PBEsol ΔSCF on r2SCAN+rVV10 geometries predicts that a surface Cu atom (bonded to 9 Cu, and to La of the adsorbate; level with the adsorbate-free surface's top heavy atom) beside intact adsorbed LaCp3 on Cu(111) (clean surface) (at a coverage of 1.14/nm²) (remark: its lab check passed, but had no case like this; at best metastable, as a reacted form is lower) has a Cu 2p3/2 binding energy (referenced to the Fermi level, calibrated to one measured line) of 932.70 eV and a ΔEB(Cu 2p3/2) relative to the substrate line of -0.11 eV.